formula & space group & theory & formation energy from the elements [eV atom⁻¹] \\
\hline
Hf$_{2}$TaAlC$_{2}$ & No. 194 & r2SCAN & -0.81 \\
LiScU2O4Cl8 & P-1 & r²SCAN+rVV10 & -2.53 \\
YCuO$_{2}$ & No. 11 & r²SCAN+U & -2.64 \\
Sm$_{2}$ZnNiO$_{6}$ & No. 14 & r2SCAN & -2.54 \\